formula, space group, system, method, remark, EA [eV], measured
orthorhombic SnSeS(110), "Imma, #74", 5.3 Å thick film, DFT (LDA), -, 4.97, -
skippenite (Bi2Se2Te), "R-3m, #166", "two-dimensional (2D) nanosheet, 1 monolayer", DFT (LDA), -, 5.06, -
orthorhombic GaAl2As3(100), "Imm2, #44", 6.1 Å thick film, DFT-PBE, -, 4.90, -
wurtzite GaAs, P63mc, "(11-20) surface, 6.0 Å film", DFT-PBEsol, -, 4.52, "GaAs (cubic, F-43m): electron affinity 4.07 eV"
zinc-blende SiGe(110), -, H-terminated 9.8 Å slab, DFT-PBE, -, 3.44, -
hexagonal NaAuTe(11-20), "P6_3/mmc, #194", 9.4 Å thick film, MS2, -, 3.22, -
rhombohedral SnGe3(11-20), "R3m, #160", H-terminated 4.2 Å slab, DFT (LDA), -, 2.81, -
hexagonal diamond Si, P63/mmc, "(11-20) surface, 5.7 Å film, hydrogen-capped", DFT-HSE06, -, 2.74, -
monoclinic WMoS2Te2, "Cm, #8", "two-dimensional (2D) nanosheet, 1 monolayer", r2SCAN+D3(BJ), doubtful, 3.27, -
GaN, -, "slab model of the (110) surface, thickness ~10 Å, Al replacing the outermost Ga atoms", DFT-PBE, -, 3.62, -
rock-salt ScN, Fm-3m, "(001) surface, 6.7 Å film", DFT-PBEsol, -, 3.46, -
HfTiO4, P21212, "(010) surface, 7.6 Å film", rev-vdW-DF2, -, 4.16, -